Simulation summary

Formula, Symmetry, Method, Result
Br3 Cu1 K2, "Pnma, #62", r²SCAN+rVV10, average Bader volume of K 21.0 Å3; average Bader volume of Cu 15.9 Å3; average Bader volume of Br 38.2 Å3
C2 In1 Ta1 V2, "P63/mmc, #194", r2SCAN meta-GGA, average Bader volume of Ta 10.7 Å3; average Bader volume of V 10.3 Å3; average Bader volume of In 22.3 Å3; average Bader volume of C 11.4 Å3
B3 Co1 Ir6, "P21/m, #11", r2SCAN meta-GGA, average Bader volume of Co 10.7 Å3; average Bader volume of Ir 15.4 Å3; average Bader volume of B 5.8 Å3
Ge3 La1 Pd1, "P2/m, #10", r2SCAN meta-GGA, average Bader volume of La 22.1 Å3; average Bader volume of Pd 20.2 Å3; average Bader volume of Ge 20.8 Å3
Ga1 Ir2 Mn1, "P4/mmm, #123", r2SCAN meta-GGA, average Bader volume of Ir 18.2 Å3; average Bader volume of Mn 9.2 Å3; average Bader volume of Ga 9.9 Å3
Ba3 Ge4 Pd7, "C2/m, #12", r2SCAN meta-GGA, average Bader volume of Ba 25.9 Å3; average Bader volume of Pd 21.4 Å3; average Bader volume of Ge 20.2 Å3
HfCoCuSn, F-43m, r2SCAN meta-GGA, average Bader volume of Hf 13.7 Å3; average Bader volume of Co 15.3 Å3; average Bader volume of Cu 13.6 Å3; average Bader volume of Sn 19.0 Å3
Au1 Pd5 Ti6, "Immm, #71", r2SCAN meta-GGA, average Bader volume of Ti 10.9 Å3; average Bader volume of Pd 20.0 Å3; average Bader volume of Au 22.5 Å3
La1 O2 Sc1 Te1, "Cmcm, #63", r2SCAN meta-GGA, average Bader volume of La 19.4 Å3; average Bader volume of Sc 10.6 Å3; average Bader volume of O 13.4 Å3; average Bader volume of Te 41.9 Å3
Ho2Au2In, P4/mbm, r2SCAN meta-GGA, average Bader volume of Ho 16.3 Å3; average Bader volume of Au 27.2 Å3; average Bader volume of In 27.3 Å3
Au1 S2 Ta1, "P63/mmc, #194", r2SCAN meta-GGA, average Bader volume of Au 23.1 Å3; average Bader volume of Ta 13.2 Å3; average Bader volume of S 19.0 Å3
Cs1 I6 Li2 Sc1, "R-3, #148", r²SCAN+rVV10, average Bader volume of Cs 40.1 Å3; average Bader volume of Li 4.2 Å3; average Bader volume of Sc 11.3 Å3; average Bader volume of I 50.5 Å3
Fe4 Ge6 Y1, "I-42m, #121", r2SCAN meta-GGA, average Bader volume of Y 14.8 Å3; average Bader volume of Fe 12.1 Å3; average Bader volume of Ge 17.7 Å3
Cu1 Nb2 Ni1, "P4/mmm, #123", r2SCAN meta-GGA, average Bader volume of Nb 14.6 Å3; average Bader volume of Ni 14.4 Å3; average Bader volume of Cu 14.0 Å3
Ge1 Ti1 V1, "I4/mmm, #139", r2SCAN meta-GGA, average Bader volume of Ti 11.2 Å3; average Bader volume of V 12.3 Å3; average Bader volume of Ge 21.7 Å3
Ag1 Am1 K1 Te3, "Cmcm, #63", r²SCAN+rVV10, average Bader volume of K 22.0 Å3; average Bader volume of Ag 22.7 Å3; average Bader volume of Am 21.9 Å3; average Bader volume of Te 42.9 Å3
La3Rh3Sn, Cmcm, r2SCAN meta-GGA, average Bader volume of La 22.5 Å3; average Bader volume of Rh 24.1 Å3; average Bader volume of Sn 25.1 Å3
SrMgPt2Ge2, P-3m1, r2SCAN meta-GGA, average Bader volume of Sr 19.2 Å3; average Bader volume of Mg 5.5 Å3; average Bader volume of Pt 27.9 Å3; average Bader volume of Ge 19.9 Å3
Ga2 Hf1 Ni3, "P63/mmc, #194", r2SCAN meta-GGA, average Bader volume of Hf 13.2 Å3; average Bader volume of Ni 13.5 Å3; average Bader volume of Ga 13.2 Å3
V16SiC4, C2/m, r2SCAN meta-GGA, average Bader volume of V 11.3 Å3; average Bader volume of Si 16.6 Å3; average Bader volume of C 10.8 Å3
Sr2MnTiO5, Ima2, r²SCAN+U, average Bader volume of Sr 16.1 Å3; average Bader volume of Mn 13.7 Å3; average Bader volume of Ti 6.8 Å3; average Bader volume of O 14.1 Å3
Ba3 Mg1 Sr1, "Pm-3m, #221", r2SCAN meta-GGA, average Bader volume of Ba 47.2 Å3; average Bader volume of Sr 56.1 Å3; average Bader volume of Mg 70.4 Å3
In3 Mg10 Zn3, "P-62m, #189", r2SCAN meta-GGA, average Bader volume of Mg 8.8 Å3; average Bader volume of Zn 37.6 Å3; average Bader volume of In 46.2 Å3
La1 O28 W9, "P6mm, #183", r²SCAN+U, average Bader volume of La 17.6 Å3; average Bader volume of W 9.2 Å3; average Bader volume of O 14.8 Å3
Bi3 I2 Li1 O4, "Amm2, #38", r2SCAN meta-GGA, average Bader volume of Li 3.9 Å3; average Bader volume of Bi 20.2 Å3; average Bader volume of O 14.8 Å3; average Bader volume of I 43.2 Å3
As1 Ba1 Sr1, "F-43m, #216", r²SCAN+rVV10, average Bader volume of Ba 32.9 Å3; average Bader volume of Sr 24.9 Å3; average Bader volume of As 52.6 Å3
Cl5 Ge1 Pb1 Tl1, "C2/c, #15", r²SCAN+rVV10, average Bader volume of Tl 32.7 Å3; average Bader volume of Pb 24.6 Å3; average Bader volume of Ge 18.8 Å3; average Bader volume of Cl 32.0 Å3
Ba2Au3In4Bi, P-4m2, r2SCAN meta-GGA, average Bader volume of Ba 28.4 Å3; average Bader volume of Au 30.7 Å3; average Bader volume of In 24.2 Å3; average Bader volume of Bi 32.5 Å3
C12H8Br2GeN2, "C2/c, #15", r²SCAN+rVV10, average Bader volume of N 12.3 Å3; average Bader volume of H 5.8 Å3; average Bader volume of Ge 19.2 Å3; average Bader volume of C 10.2 Å3; average Bader volume of Br 39.5 Å3
La2PtCu3Ge4, P-4m2, r2SCAN meta-GGA, average Bader volume of La 21.3 Å3; average Bader volume of Pt 22.6 Å3; average Bader volume of Cu 14.8 Å3; average Bader volume of Ge 18.8 Å3
Al6 Hf1 Ni6, "Immm, #71", r2SCAN meta-GGA, average Bader volume of Hf 14.6 Å3; average Bader volume of Ni 16.9 Å3; average Bader volume of Al 8.5 Å3
C18H18N2O, "P21, #4", r²SCAN+rVV10, average Bader volume of C 9.4 Å3; average Bader volume of H 6.5 Å3; average Bader volume of O 19.4 Å3; average Bader volume of N 12.8 Å3